{"compound": "Nb2SiTe4", "space_group": "P2_1/c", "method": "r2SCAN+rVV10", "crystal density [g cm⁻³]": 6.58, "energy above the lowest-energy combination of other phases [meV per atom]": -26, "cohesive energy E_c [eV/atom]": 4.62}
{"compound": "Al6Ni5O14", "space_group": "C2/m", "method": "r²SCAN", "crystal density [g cm⁻³]": 4.84, "energy above the lowest-energy combination of other phases [meV per atom]": 32, "cohesive energy E_c [eV/atom]": 5.81}